1. monoclinic ZrO₂, Au-on-Zr substitution, μ_tot(q = -2) = 1 μB, μ_tot(q = -3) = 0 μB, q = -3 in a metastable atomic configuration: DD-r2SCAN transition level above valence band (-2/-3) 4.09 eV, transition level below conduction band (-2/-3) 1.92 eV
2. Ru(chd)(CO)3 adsorbed on Al-terminated RuAl(100) precovered with 1.9 CH3CH(CH2)CH3 per nm², 1.61 nm² cell, chd: 1,3-cyclohexadiene: rev-vdW-DF2 (remark: this method missed its lab check on clean surfaces) adsorption energy (negative if bound) -1.48 eV, change in adsorption energy from the clean surface (positive if weaker) -0.24 eV
3. MgZnO2 (Pmc21) with H on 3.12% of the O sites (1.3×10²¹ cm⁻³), ordered alloy, periodic array of neutral dopants, site beside 2 Mg and 2 Zn, at the undoped r2SCAN lattice, site symmetry m, no spin-orbit coupling: HSE06 on r2SCAN geometries (remark: not checked against measurements; another form is close in energy, and other methods may prefer it; the Fermi level is uncertain) Fermi level above the conduction band edge 0.822 eV
4. pseudomorphic Al0.25Ga0.75N on GaN(0001), Ga atom (bonded to 3 N at 1.91 to 1.93 Å and 1 O at 2.03 Å; bonded to the added O; 1.0 Å into the GaN from the interface at the Ga face (0001) of GaN) at an N vacancy with added O (charge +1; 1.6 Å into the GaN from the interface at the Ga face (0001) of GaN) in a stack: HSE06 ΔSCF (remark: atoms' shifts narrowly missed their lab check; one small model of the interface; the alloy is an ordered stand-in) core-level Ga 2p binding-energy shift (relative to the mean line inside the GaN without the defect) 0.99 eV
5. amorphous In-Ga mixed oxide with a molar In-to-Ga ratio of 1:5, O atom (bonded to 3 Ga at 1.83 to 1.96 Å), defect-free, melt-quenched sample 6: r2SCAN with semicore states (remark: such values missed their lab check; a learned potential made the glass) quadrupole coupling C_Q of ¹⁷O 6.17 MHz
6. monoclinic HfO₂ (space group #14), N–N complex (N_O–N_O), 3-fold Hf-coordinated O site (mean distance 2.08 Å) and 3-fold Hf-coordinated O site (mean distance 2.08 Å), total magnetic moment 0 μB for q = 0 and 1 μB for q = -1, metastable configuration for q = -1: DD-r2SCAN (remark: it has rearranged away from the named sites; one charge is never the lowest (negative U); the host also self-traps holes; such values missed their lab check) vertical emission energy if radiative (hole capture at charge -1) 4.08 eV, vertical photoionization energy (hole release from charge 0) 6.58 eV
7. a bilayer of boron phosphide on MoSSe (S-Mo-Se from the bottom) in AbA Cb stacking, sites lettered from the bottom, anions in capitals, strained to a common lattice: HSE06-D3(BJ) on r2SCAN+rVV10 geometries (remark: not checked against measurements) electrostatic potential step (vacuum above minus below) 955.7 mV
8. ferroelectric NbLiO₃ (space group #161), H in an interstitial position: hybrid DFT (HSE06) (remark: a lower state may be missing; the host's gap is unsure; not checked against measurements) transition level below conduction band (+1/0) 0.62 eV
9. sublimation 2 Pr(C2H12B2N)3(s) → Pr2B12C12H72N6(g) (C2H12B2N has SMILES [BH3-][N+]([BH3-])(C)C), 1D chain structure, P21/c, 4 f.u. per primitive cell: r2SCAN-D4//rev-vdW-DF2 (remark: the same calculation in rev-vdW-DF2 missed its lab check on differences between like compounds) sublimation enthalpy at 298 K 158.5 kJ/mol
10. Ge(111) with one H on every top Ge atom after H→Cl exchange of 2.4 per nm², removal of one surface atom as GeCl(g), lateral cell area of 1.25 nm²: HSE06//r2SCAN+rVV10 (remark: not checked against measurements; an upper bound) removal energy (at the easiest site found, with any ligands taken from the surface) 4.79 eV
11. inward diffusion of O at the ferromagnetic Co(0001) surface, the most weakly bound atom of an adsorbed layer of 4.2 O atoms/nm² (2 per cell), with the others left on the surface, from its most stable site up to 2.15 Å deep to that 2.15 to 4.3 Å deep: rev-vdW-DF2 + harmonic transition-state theory (remark: not checked against measurements; a lower route may have been missed) log10 of the rate constant in s⁻¹ (200 °C) -3.5, log10 of the rate constant in s⁻¹ (300 °C) -0.7, log10 of the rate constant in s⁻¹ (400 °C) 1.3
12. the reaction SiClF* → SiCl* + F* on Mo/Si-terminated tetragonal MoSi2(110): RPBE//rev-vdW-DF2 activation barrier from the adsorbed reactant 0.83 eV
13. OH-functionalized amorphous SiO₂ (4.1 groups/nm²), reaction O-H* + O-SnMe(NMe2)2* → (O)2SnMe(NMe2)* + HNMe2 (later ligand exchange; following O-H* + SnMe(NMe2)3 → O-SnMe(NMe2)2* + HNMe2; the grafted Sn is bonded to one O of the surface), periodic cell with a 1.45 nm² cross section: HSE06-D3(BJ)//r2SCAN+rVV10 (remark: r2SCAN+rVV10 missed its lab check on barriers; a higher saddle may lie on the way; one patch of a glass that a learned potential made) activation barrier 0.50 eV, reverse barrier (from the adsorbed products) 0.82 eV, overall barrier (largest rise from any state to a later one, desorption included) 0.95 eV
14. the reaction Rh(EtCp)(cod)* + O* → Rh(cyclo[C(CHCH3)CHCHCHCH])(cod)* + OH* on Rh(111) precovered with 7.6 O per nm², 1.57 nm² cell, cod: 1,5-cyclooctadiene: optB88-vdW//rev-vdW-DF2 (remark: the same calculation in rev-vdW-DF2 missed its lab check on clean surfaces' barriers; the layer has a lower arrangement that the search missed; the search may have missed a lower arrangement of the layer; it binds differently on the clean surface; the clean surface's cell may differ in width) energy of the transition state less that on the clean surface, both relative to the gas 0.56 eV
15. C (space group #227), Al–H complex (Al_C–Hᵢ), μ_tot(q = 0) = 0 μB, μ_tot(q = -1) = 1 μB: hybrid DFT (HSE06) (remark: the pair isn't bound at some charges; such energies were too low in their lab check) vertical photoionization energy (electron release from charge -1) 2.73 eV, vertical emission energy if radiative (hole capture at charge -1) 2.57 eV
16. 4H-SiC (space group #186), Al–Mg complex (Al_Si–Mg_Si), 4H polytype, charge -1, spin 1, on the hexagonal site of Si and the quasi-cubic site of Si, about Cs symmetry, nucleus: C with 3 Si at 1.86 to 1.87 Å and 1 Mg at 2.15 Å, 3.55 Å from the atom with the most spin: PBEsol on HSE06 geometries isotropic ¹³C hyperfine coupling a 13.0 MHz, axial ¹³C hyperfine coupling b (A∥ = a + 2b) 17.2 MHz, net spin on the atom (in its Voronoi cell) 0.372 electrons
17. gas-phase dissociative ionization e⁻ + Mg(OH)(hfac) → Mg(OH)⁺ + hfac + 2 e⁻, hfac: hexafluoroacetylacetonato: r2SCAN-D4//ωB97X-D3(BJ) (remark: not checked against measurements) thermochemical threshold energy at 0 K 12.75 eV
18. WCl5 adsorbed on fluorinated bixbyite In2O3(111), with 3.4 bridging F per nm², coverage 0.56 per nm², intact: r2SCAN+rVV10 (remark: partly dissociated, with a bond stretched by over 18%; the gap nearly closes, so it's sensitive to the cell and method; a bond of the surface opens) net Bader charge on the adsorbate -0.26 e, vacuum level shift on adsorption 0.51 eV, magnitude of the adsorbate's Hirshfeld spin moment 0.90 μB
19. polar orthorhombic (Pca21) HfO2 with Y on 12.5% of the cation sites and compensating vacancies on 3.12% of the O sites, with the dopants filling adjacent cation planes in turn, normal to the polar phase's b axis, stress-free, Hf28Y4O62 cell, uniform polarization reversal with the polar and spacer layers swapping roles: DFT-PBEsol (remark: the same calculation in r2SCAN+rVV10 missed its lab check; real films switch at far lower fields) intrinsic coercive field from the path's steepest slope (forward) 10.8 MV/cm, intrinsic coercive field from the path's steepest slope (backward) 7.5 MV/cm
20. rutile SnO₂, Nb–Zn complex (Nb_Sn–Zn_Sn), charge +1, spin 1, about C1 symmetry, nucleus: Sn with 6 O at 2.02 to 2.20 Å, 4.93 Å from the atom with the most spin: hybrid DFT (HSE06) (remark: the isotropic part lacks core polarization) isotropic ¹¹⁹Sn hyperfine coupling a 68.0 MHz, axial ¹¹⁹Sn hyperfine coupling b (A∥ = a + 2b) 3.04 MHz
21. clean Si₀.₅Ge₀.₅(100)-p(2×2) with buckled dimers, C atom (bonded to H and 2 C) of intact adsorbed acetylacetone (enol), surface coverage 0.82 nm⁻²: r2SCAN on r2SCAN+rVV10 geometries (remark: one random arrangement of the alloy) Bader charge of C (ground state) 0.06 e, Bader charge of C (with the core hole, counting its charge) -1.22 e, adsorbate's gain of Bader electrons with the core hole (which overstates the charge transfer) 0.31
22. gas-phase oxidative addition Ru(Me-amd)2(CO) + CH3OH → RuH(Me-amd)2(CH3O)(CO), Me-amd: N,N'-dimethylacetamidinate: transition-state theory with Eckart tunneling on ωB97M-V//ωB97X-D3(BJ) (remark: this method missed its lab check on rates; part of the path wasn't followed, so the barrier may be higher; may be far slower at low pressure) log10 of the reaction probability per collision (100 °C, high-pressure limit) -16.9, log10 of the reaction probability per collision (200 °C, high-pressure limit) -14.6, log10 of the reaction probability per collision (300 °C, high-pressure limit) -13.0, log10 of the reaction probability per collision (400 °C, high-pressure limit) -11.9
23. second transition state of Si-O bond rupture in the wet etching of SiO₂ by aqueous HF₂⁻ (cluster model Si(OH)₂F-OSiH₃), no further explicit waters, etchant at 1 mol/L, associative path; at this point: Si-O breaks and H transfer: B3LYP-D4/C-PCM Si-O distance (bond to the leaving group) 2.183 Å, magnitude of the imaginary frequency 181 cm-1
24. zinc blende GaN with Sr on 12.5% of the cation sites and Sn on 12.5% of the cation sites, stress-free, one quasi-random Ga36Sr6Sn6N48 cell: r2SCAN+rVV10 volume per cation site 25.46 Å³